Simulation summary

zirconium nitride [Fm-3m, no. 225], B bound to the Zr vacancy, B next to 3 N
functional: r²SCAN
remark: not checked against measurements
interstitial B–vacancy binding energy without zero-point correction (positive = attractive): 1.21 eV
vacancy trapping energy of interstitial boron with zero-point correction (positive when trapping is favorable): 1.21 eV

reaction Rh(EtCp)(CO)2* → Rh(EtCp)(CO)* + CO* on Rh(111) precovered with 10.2 H per nm², 1.57 nm² cell
functional: harmonic transition-state theory on r2SCAN+rVV10//rev-vdW-DF2
remark: the same calculation in rev-vdW-DF2 missed its lab check on clean surfaces' barriers; the slab's lower magnetic state isn't used; may be too fast, as any rise to the separated fragments isn't counted
log₁₀ of the forward rate constant kf (s⁻¹) at 200 °C: 13.0
log₁₀ of the forward rate constant kf (s⁻¹) at 300 °C: 13.1
log₁₀ of the forward rate constant kf (s⁻¹) at 400 °C: 13.1
log10 of the reactive sticking coefficient at 300 °C, neglecting site blocking by the layer: 0.0

I adsorbed as a single atom on Ru(0001) carrying 1.9 C5H4CH3 fragments/nm², 1.59 nm² cell
functional: rev-vdW-DF2
net QTAIM charge on the adsorbate: -0.23 e
adsorption-induced work function shift Δφ: -0.04 eV
highest harmonic wavenumber of the adsorbate: 120 1/cm

transition state for gas-phase oxidative addition of SiH4 to Mo(CH2CHCHCH2)2 to give MoH(CH2CHCHCH2)2(SiH3), triplet path
functional: ωB97X-D3(BJ)
breaking silicon–hydrogen bond distance: 1.60 angstrom
Mayer bond order for the Si-H bond being cleaved: 0.59
forming Mo–Si bond length: 2.73 angstrom
Mayer bond index for the forming Mo-Si bond: 0.42
forming Mo–H bond length: 1.84 angstrom
Mayer bond index for the forming Mo-H bond: 0.35